DFT results

At the r²SCAN level, Mo2 Ni1 Pt1 (space group Pmm2, #25) (m/n superlattice, m = 1, n = 1) shows an average bond length from Ni to its 12 closest atoms of 2.707 angstrom.
At the GGA-PBEsol level, CoNi3Al2 (space group Cm) shows an average bond length from Ni to its 12 closest atoms of 2.514 angstrom.
At the GGA-PBEsol level, Co2 Fe1 Ni2 Pt1 (space group Amm2, #38) (m/n superlattice, m = 1, n = 1) shows an average bond length from Ni to its 12 closest atoms of 2.531 angstrom.
At the GGA-PBEsol level, Al4 Mn2 Ni1 Pd1 (space group Pmmm, #47) (m/n superlattice, m = 2, n = 2) shows an average bond length from Ni to its 12 closest atoms of 2.606 angstrom.
According to r²SCAN, Co1 Mo4 Ni1 Rh2 (space group P2<sub>1</sub>/m, #11) (m/n superlattice, m = 2, n = 2) has an average bond length from Ni to its 12 closest atoms of 2.686 angstrom and an average bond length from Co to its 12 closest atoms of 2.675 angstrom.